Formula & Symmetry & Case & Functional & Result & measured \\
\hline
monoclinic rubidium tin antimonide Rb3SnSb3 & Cm & 119Sn Mössbauer effect & r2SCAN+rVV10 & Sn Mössbauer isomer shift with respect to CaSnO3 or SnO2 2.38 mm/s; electric quadrupole splitting at the tin nucleus 1.32 mm/s; Vzz(Sn) -15.5 ×10²¹ V/m²; tin electric field gradient (EFG) asymmetry parameter 0.35 & - \\
orthorhombic Bi & Cmmm & - & r2SCAN+rVV10 & colour parameter L* 98; CIELAB a* 0.00; color parameter b* 0.00; chroma C* 0.00 & - \\
rhombohedral rubidium bismuth beryllium chloride RbBiBe2Cl8 & R-3 & - & r2SCAN+rVV10 & occupation n_4p per Rb atom 6.0; mean energy of the filled rubidium 4p states measured from the valence band edge -8.61 eV; occupation n_6s per Bi atom 2.0; mean energy of the filled bismuth 6s states measured from the valence band edge -9.31 eV; occupation n_6p per Bi atom 1.8; occupation n_3p per Cl atom 5.4 & - \\
stibnite Sb2S3 & Pnma & - & r2SCAN+rVV10 & Pugh's ratio B/G 1.70; longitudinal acoustic velocity 3.34 km/s; transverse elastic wave velocity vt 1.92 km/s; average elastic wave velocity vm 2.13 km/s; Debye temperature 218 K; minimum lattice thermal conductivity 0.47 W m⁻¹ K⁻¹ & Debye temperature = 310 K (orthorhombic) \\
monoclinic silver molybdenum chloride AgMoCl4 & C2/c & - & r2SCAN+U+rVV10 shifted to the HSE06 gap & direct-transition absorption onset at α = 1 × 10⁴ cm⁻¹ 3.18 eV; computed blueshift of the absorption onset from the bandgap 0.11 eV; direct-transition absorption onset at α = 10 × 10⁴ cm⁻¹ 4.62 eV; absorption coefficient at 589 nm from direct transitions 0.00 per μm; maximum theoretical PV efficiency for a 0.5-micrometer-thick absorber (direct absorption only) 2.9 % & - \\
cubic Fe4P6ON12 & I-43m & - & DFT (r2SCAN) & crystallographic density Dx 3.77 g/cm^3 & - \\
monoclinic yttrium rhodium telluride Y4RhTe3 & P2/c & - & r2SCAN+rVV10 & occupation n_5p per Te atom 4.6; EF-referenced center of mass of the occupied Te 5p partial DOS -3.86 eV & - \\
orthorhombic NaSmSiO4 & Pnma & - & DFT (r2SCAN) & E(VB) − E(VB−1) 0.00 eV & - \\
tetragonal calcium manganese platinum germanide Ca2MnPt4Ge3 & P-4m2 & - & DFT (r2SCAN) & computed energy band gap 0.0 eV & - \\
Li4Ag4Al & I4/mmm & - & DFT (r2SCAN) & occupation n_4d per Ag atom 9.9; EF-referenced center of mass of the occupied Ag 4d partial DOS -5.08 eV; occupation n_3p per Al atom 3.0; EF-referenced center of mass of the occupied Al 3p partial DOS -2.20 eV & - \\
orthorhombic Gd3UO4Cl4 & Pmm2 & - & r2SCAN+U shifted to the HSE06 gap & computed blueshift of the absorption onset from the bandgap 0.65 eV; direct-transition absorption onset at α = 10 × 10⁴ cm⁻¹ 6.46 eV; absorption coefficient at 589 nm from direct transitions 0.00 per μm; maximum theoretical PV efficiency for a 0.5-micrometer-thick absorber (direct absorption only) 6.4 % & - \\
tetragonal lithium barium beryllium oxide Li2BaBe4O6 & P4/ncc & - & r2SCAN shifted to the HSE06 gap & direct-transition absorption onset at α = 1 × 10⁴ cm⁻¹ 7.12 eV; computed blueshift of the absorption onset from the bandgap 0.22 eV; direct-transition absorption onset at α = 10 × 10⁴ cm⁻¹ 8.02 eV; absorption coefficient at 589 nm from direct transitions 0.00 per μm; maximum theoretical PV efficiency for a 0.5-micrometer-thick absorber (direct absorption only) 0.0 % & - \\
orthorhombic CuGe2SiAs4 & Fmm2 & - & DFT (r2SCAN) & formation enthalpy 0.0 eV/atom & - \\
La2PdGa3 & P63/mmc & - & DFT (r2SCAN) & bare Drude plasma energy 3.67 eV; lowest bare plasma energy over all polarisations 3.43 eV; lowest-energy plasmon 12.64 eV; −ε′/ε″ (633 nm) 0.01; total solar absorptance of an opaque surface 39 %; T_lum (film thickness 10 nm) 16 % & - \\
orthorhombic silver niobium oxide AgNb3O8 & Ibam & - & DFT (r2SCAN) & mean atoms-in-molecules (AIM) charge on Ag 0.75 e; mean atoms-in-molecules (AIM) charge on Nb 2.88 e; mean atoms-in-molecules (AIM) charge on O -1.17 e & - \\
monoclinic Cr-Ru compound CrRu2 & C2/m & - & DFT (r2SCAN) & worst-axis resistivity scaling figure of merit ρ0 × λ 16.6 ×10⁻¹⁶ Ω m² & - \\